1. (1 0 0) monoclinic La4CoCl5 surface (space group C2/m, #12), 16.0-Å-thick slab: DFT-PBEsol surface energy σ 0.09 J/m^2
2. trigonal Zr3Ir2RhAl3 (space group P31m, #157), neutral aluminum vacancy defect (VAl), 27 atoms per supercell: hybrid DFT (HSE06) average DOS within approximately ±0.4 eV of the Fermi level 0.447 states/eV per atom
3. tetragonal Ga4BP5 (space group I-4m2, #119), germanium substitutional on phosphorus (GeP) (site 2 of 3), 1 of 25 replaced: DFT (r2SCAN) substitutional energy 1.49 eV
4. tetragonal VFe2Pt9 (space group P4/mmm, #123), neutral vanadium antisite on the iron site, vs. pure elements, 48 atoms/cell: PET-OMat-S (machine-learned potential) formation energy E_f -0.94 eV
5. KP (space group P212121), Te substituting for P (6-fold site), 1 in 16: DFT (r2SCAN) net spin magnetization integrated over the cell 1 μ_B, maximum atom-resolved spin moment 0.245 μ_B
6. CsPdBr3 (space group C2/m), (010) surface, 16.1 Å film: DFT (r2SCAN) theoretical electronic band gap 1.58 eV
7. orthorhombic ScZnRhO4 (space group Imma, #74), lead substitutional on rhodium (PbRh), 1 of 4 replaced: DFT-PBEsol substitutional energy 0.71 eV
8. Ga2Al (space group P4/mmm): hybrid DFT (HSE06) average DOS within approximately ±0.4 eV of the Fermi level 0.347 states/eV per atom
9. (1 0 0) orthorhombic InAl2NP2 surface (space group Imm2, #44), 5.6-Å-thick slab: DFT (r2SCAN) surface energy σ 1.09 J/m^2
10. orthorhombic Ba2PdZn4Ge3 (space group C222, #21), copper substitutional on zinc (CuZn) (site 3 of 3), 1 of 12 replaced: DFT (r2SCAN) average DOS within approximately ±0.4 eV of the Fermi level 0.265 states/eV per atom
11. rhombohedral PtS2 (space group R-3m, #166), two-dimensional crystal, 3 monolayers: TASK conduction band minimum below the vacuum level 4.48 eV
12. tetragonal HfZrBi (space group I4mm, #107), neutral bismuth vacancy defect (VBi), 27 atoms per supercell: r2SCAN+SOC average DOS within approximately ±0.4 eV of the Fermi level 0.808 states/eV per atom